Computed values

DFT (r2SCAN) predicts that Ga2Ag2Sr [P4/nmm] has a states at the Fermi level per eV per atom of its element (Sr 4d) of 0.55, a states at the Fermi level per eV per atom of its element (Ag 4d) of 0.075, a states at the Fermi level per eV per atom of its element (Ga 4s) of 0.052 and a states at the Fermi level per eV per atom of its element (Ga 4p) of 0.66. DFT (r2SCAN) predicts that IrCoCr2 [I4/mmm] has a states at the Fermi level per eV per atom of its element (Cr 3d) of 0.84, a states at the Fermi level per eV per atom of its element (Co 3d) of 0.99 and a states at the Fermi level per eV per atom of its element (Ir 5d) of 0.70.